Simulation summary

Formula & Symmetry & Method & Result \\
\hline
orthorhombic Gd3SbO7 & Cmcm & r²SCAN & G-modulus 89 GPa; modulus of elasticity 227 GPa \\
tetragonal InNdSrO4 & I4mm & r²SCAN & ρ_calc 6.50 g/cm³; formation energy with respect to competing phases 126 meV/atom \\